Calculated properties

Task: estimate the DFT (r2SCAN) result for CCr<sub>2</sub>Hf<sub>2</sub>Si<sub>2</sub> (space group C2/m).
Answer: ω<sub>p</sub> 3.10 eV, Fermi velocity v<sub>F</sub> (rms) 2.97 ×10⁵ m/s, resistivity–mean free path product (ρλ) 16.3 ×10⁻¹⁶ Ω m², minimum plasma frequency 2.68 eV, Drude plasma energy (maximum over directions) 3.30 eV and figure of merit ρλ along the optimal transport axis 14.1 ×10⁻¹⁶ Ω m²